{"formula": "Ti8CO4", "sg": "#115", "case": "neutral vacant Ti site (next to 3 O), vs. pure elements, 26 atoms/cell", "xc": "DFT (LDA)", "remark": "doubtful: it includes the strain energy of another functional's geometry", "energy of formation [eV]": 2.2}
{"formula": "BaPd2Ga", "sg": "P63/mmc", "xc": "DFT-HSE06", "remark": "doubtful: it includes the strain energy of another functional's geometry", "E_f [eV per atom]": -0.8}
{"formula": "Hf5NbRh4", "sg": "#123", "xc": "MACE-MPA-0 (machine-learned potential)", "c44 [GPa]": 45.75, "Voigt-Reuss-Hill Poisson ratio ν_VRH": 0.376, "longitudinal sound speed in the polycrystalline material [km/s]": 4.153, "polycrystalline transverse sound velocity [km/s]": 1.852, "θ_D from the mean sound velocity [K]": 237.6}
{"formula": "Pt7SnSb2", "sg": "I4/mmm", "case": "(100) surface, 4.0 Å film", "xc": "DFT-PBEsol", "work function [eV]": 5.1}